First-principles data

Crystal & Symmetry & Functional & Result \\
\hline
BSe & R-3m & HSE06+D3 & lowest zone-center optical phonon frequency (negative if imaginary) 132.4 1/cm \\
In3BAs3Sb & Pm & PET-MAD-S 1.6 (machine-learned potential) & atomic volume 26 A^3/atom \\